{"formula": "D019 Ti3Sn", "sg": "P63/mmc", "case": "neutral Sn vacancy, 24-site supercell", "xc": "DFT (PBEsol)", "average displacement of first-nearest-neighbor atoms away from the defect site [Å]": -0.012, "maximum atomic displacement in the host lattice [Å]": 0.039}